Calculated properties

DFT-r2SCAN gives Ta₄CoC₂(0001) (P3̄m1, no. 164) (slab: large) an adsorption energy of O by r2SCAN of -2.70 eV.

DFT-r2SCAN predicts that C15 HfFe₂(311) has an adsorption energy of O by r2SCAN of -3.26 eV, an adsorption energy of N by r2SCAN of -2.74 eV and an adsorption energy of N less that of O by r2SCAN of 0.514 eV.

DFT-r2SCAN predicts that YNiAl₃ (Pnma, no. 62) (remark: −2.90 eV on another face) has an adsorption energy of O by r2SCAN of -2.55 eV.

DFT-r2SCAN gives the (10-11) surface of La3Pt2 (R-3) an adsorption energy of O by r2SCAN of -3.38 eV, an adsorption energy of CO by r2SCAN of -2.81 eV and an adsorption energy of O less that of CO by r2SCAN of -0.567 eV.

DFT-r2SCAN predicts that the (101) surface of Tc3NiP4 (Pm) has an adsorption energy of O by r2SCAN of -0.17 eV, an adsorption energy of N by r2SCAN of 0.06 eV and an adsorption energy of N less that of O by r2SCAN of 0.23 eV.

DFT-r2SCAN predicts that Fe₃Ni₃Pt₂(112) (Pmmm, no. 47) has an adsorption energy of O by r2SCAN of -0.75 eV, an adsorption energy of N by r2SCAN of -0.30 eV and an adsorption energy of N less that of O by r2SCAN of 0.444 eV.

DFT-r2SCAN gives TiGeSi(010) (Cmcm, no. 63) (slab: large) an adsorption energy of O by r2SCAN of 0.07 eV.

DFT-r2SCAN gives ScNiSn(101) (Pnma, no. 62) an adsorption energy of O by r2SCAN of -2.20 eV, an adsorption energy of C by r2SCAN of 1.86 eV and an adsorption energy of C less that of O by r2SCAN of 4.06 eV.

DFT-r2SCAN gives Nd₃Pt₂(101̄1) (R3̄, no. 148) an adsorption energy of O by r2SCAN of -3.21 eV, an adsorption energy of CO by r2SCAN of -2.51 eV and an adsorption energy of O less that of CO by r2SCAN of -0.70 eV.

DFT-r2SCAN gives Y₂Zr₃Si₄(100) (P2₁/c, no. 14) an adsorption energy of O by r2SCAN of -2.283 eV.

DFT-r2SCAN predicts that cubic Laves phase HfMo₂ (remark: −3.21 eV on another face) has an adsorption energy of O by r2SCAN of -3.47 eV.

DFT-r2SCAN predicts that the (110) surface plane of palladseite (Pd₁₇Se₁₅) has an adsorption energy of O by r2SCAN of 1.71 eV, an adsorption energy of CO by r2SCAN of -1.30 eV and an adsorption energy of O less that of CO by r2SCAN of 3.007 eV.

DFT-r2SCAN predicts that MoAl₄(021) (Cm, no. 8) (slab: large) has an adsorption energy of O by r2SCAN of -2.281 eV.

DFT-r2SCAN gives hexagonal MnNiGa(101̄2) (P6₃/mmc, no. 194) an adsorption energy of O by r2SCAN of -0.494 eV.

DFT-r2SCAN predicts that PtTe₂(0001) (P3̄m1, no. 164) (slab: large) has an adsorption energy of O by r2SCAN of 2.27 eV, an adsorption energy of OH by r2SCAN of 1.07 eV and an adsorption energy of O less that of OH by r2SCAN of 1.20 eV.

DFT-r2SCAN gives Fe₄Ga(121) (I4/m, no. 87) an adsorption energy of O by r2SCAN of -1.083 eV.